{"formula": "Sr2Au5Zn2", "sg": "#123", "xc": "DFT (r2SCAN)", "unscreened Drude plasma energy [eV]": 5.49, "minimum unscreened ħω_p over polarizations [eV]": 4.79, "ħω of the lowest plasmon [eV]": 10.23, "−ε′/ε″ (633 nm)": 0.66, "solar absorptance αs (opaque) [%]": 29, "light transmittance τv of a 10 nm layer [%]": 27}
{"formula": "Mo3AlB4", "sg": "#47", "xc": "DFT (r2SCAN)", "avg. Bader vol. (Mo) [Å3]": 14.0, "avg. Bader vol. (Al) [Å3]": 6.5, "avg. Bader vol. (B) [Å3]": 8.2}
{"formula": "Sr2Ni4GeSb3", "sg": "P-4m2", "xc": "DFT (r2SCAN)", "density of states at the Fermi level [per eV per atom]": 0.54}
{"formula": "ZnV2O6", "sg": "#162", "xc": "DFT (r2SCAN)", "Vzz at the Zn nucleus [×10²¹ V/m²]": -0.145, "ηQ(Zn)": 0.00, "abs(CQ) for Zn [MHz]": 0.429, "highest zero-field quadrupole resonance frequency of the Zn nuclei [MHz]": 0.129, "Vzz at the V nucleus [×10²¹ V/m²]": 0.39, "ηQ(V)": 0.00}
{"formula": "Hf6FeGe2", "sg": "#189", "xc": "DFT (r2SCAN)", "avg. Bader vol. (Hf) [Å3]": 16.9, "avg. Bader vol. (Fe) [Å3]": 21.0, "avg. Bader vol. (Ge) [Å3]": 24.6}
{"formula": "Sn2O(C4O4)·H2O", "sg": "C2/m", "xc": "r2SCAN+rVV10", "conduction-band mass along the layers [m₀]": 3.3, "DOS effective mass md* of the conduction band [m₀]": 7.6, "conduction-band effective DOS at room temperature [cm^-3]": 5.3e+20, "energy difference between the first and second conduction bands [eV]": 0.00, "hole effective mass [m₀]": 0.83, "in-plane hole effective mass [m₀]": 0.72}
{"formula": "La3Mg", "sg": "#139", "xc": "DFT (r2SCAN)", "Vzz at the Mg nucleus [×10²¹ V/m²]": 0.08, "ηQ(Mg)": 0.00, "abs(CQ) for Mg [MHz]": 0.402, "highest zero-field quadrupole resonance frequency of the Mg nuclei [MHz]": 0.121}
{"formula": "YAgP2Se6", "sg": "#163", "xc": "r2SCAN+rVV10", "Vzz at the Ag nucleus [×10²¹ V/m²]": -1.61, "ηQ(Ag)": 0.00, "Vzz at the Y nucleus [×10²¹ V/m²]": -2.77, "ηQ(Y)": 0.00, "Vzz at the P nucleus [×10²¹ V/m²]": -0.037, "ηQ(P)": 0.00}
{"formula": "BaP10", "sg": "#36", "xc": "DFT (r2SCAN)", "5p-projected electron count per Ba site in the occupied bands": 6.0, "band center ε_5p − E_VBM of occupied Ba states [eV]": -13.11, "3p-projected electron count per P site in the occupied bands": 3.4, "band center ε_3p − E_VBM of occupied P states [eV]": -3.68}
{"formula": "RbAgZrSe3", "sg": "#11", "xc": "r2SCAN+rVV10", "Ag–Se nearest-neighbor distance [angstrom]": 2.60, "Zr–Se nearest-neighbor distance [angstrom]": 2.64, "Rb–Se nearest-neighbor distance [angstrom]": 3.38}
{"formula": "Ca4MgSi2N6", "sg": "#70", "xc": "r2SCAN shifted to the HSE06 gap", "E_onset (direct absorption, α = 1/μm) [eV]": 4.07, "calculated absorption threshold measured from the band-gap energy [eV]": 0.43, "E_onset (direct absorption, α = 10/μm) [eV]": 4.36, "direct optical absorption coefficient α at λ = 589 nm [per μm]": 0.00, "limiting efficiency of a 0.5-micrometre-thick solar cell based on the direct absorption spectrum [%]": 0.0}
{"formula": "Ca2RhIr3Si4", "sg": "#115", "xc": "DFT (r2SCAN)", "ωp [eV]": 4.11, "root-mean-square Fermi velocity [×10⁵ m/s]": 5.02, "ρ·λ [×10⁻¹⁶ Ω m²]": 16.0, "ωp,min [eV]": 2.09, "largest principal plasma frequency [eV]": 4.81, "electrical resistivity times electron mean free path (ρ·λ) for transport along the best axis [×10⁻¹⁶ Ω m²]": 11.8}
{"formula": "Rh2HfAl", "sg": "#139", "xc": "DFT (r2SCAN)", "Rh 4d partial density of states at the Fermi level per eV per Rh atom": 0.25, "Hf 5d partial density of states at the Fermi level per eV per Hf atom": 0.27, "Al 3p partial density of states at the Fermi level per eV per Al atom": 0.21}
{"formula": "VCoP", "sg": "Pnma", "xc": "hybrid DFT (HSE06)", "calculated E_gap [eV]": 0.24}
{"formula": "Sm2Cr2C3", "sg": "#12", "xc": "DFT (r2SCAN)", "5d-projected electron count per Sm site in the occupied bands": 2.1, "3d-projected electron count per Cr site in the occupied bands": 5.0, "EF-referenced center of mass of the occupied Cr 3d partial DOS [eV]": -2.72, "2p-projected electron count per C site in the occupied bands": 3.2, "EF-referenced center of mass of the occupied C 2p partial DOS [eV]": -3.52}
{"formula": "Nb5VMo4", "sg": "#123", "xc": "DFT (r2SCAN)", "bulk modulus B [GPa]": 196}
{"formula": "Sr3Au2Sb2", "sg": "#12", "xc": "r2SCAN+rVV10", "shortest Au–Au distance [angstrom]": 2.78, "Au–Sb nearest-neighbor distance [angstrom]": 2.85, "Sr–Au nearest-neighbor distance [angstrom]": 3.18}
{"formula": "RbGdSiS4", "sg": "#62", "xc": "r2SCAN+rVV10", "4p-projected electron count per Rb site in the occupied bands": 6.0, "band center ε_4p − E_VBM of occupied Rb states [eV]": -10.03, "5d-projected electron count per Gd site in the occupied bands": 1.7, "4f-projected electron count per Gd site in the occupied bands": 7.1, "band center ε_4f − E_VBM of occupied Gd states [eV]": -4.29, "3p-projected electron count per Si site in the occupied bands": 2.2}
{"formula": "Y2RuGe", "sg": "#38", "xc": "DFT (r2SCAN)", "L*": 80, "redness (a*)": 1, "color parameter b*": 4, "chroma in the CIE L*a*b* colour space": 4}
{"formula": "InGeTaS5", "sg": "#2", "xc": "DFT (r2SCAN)", "stiffness coefficient c44 [GPa]": 17.3, "stiffness coefficient c55 [GPa]": 16.6, "stiffness coefficient c66 [GPa]": 11.0, "stiffness coefficient c14 [GPa]": -2.9, "stiffness coefficient c15 [GPa]": -5.2, "stiffness coefficient c16 [GPa]": 1.2}
{"formula": "CoPd9Au2", "sg": "P4/mmm", "xc": "DFT (r2SCAN)", "magnetic moment [μ_B/atom]": 0.37}
{"formula": "K2AcBiS4", "sg": "#10", "xc": "r2SCAN+rVV10", "hole eff. mass (a direction) [m₀]": 0.57, "hole effective mass along [010] [m₀]": 4.7, "effective hole mass along the ab-plane normal [m₀]": 35}
{"formula": "LiCeYS4", "sg": "#74", "xc": "r2SCAN+rVV10", "formation energy from the elements [eV atom⁻¹]": -2.02}
{"formula": "NaBaNpBr6", "sg": "#163", "xc": "r2SCAN+rVV10", "magnetic moment [μ_B/atom]": 0.44}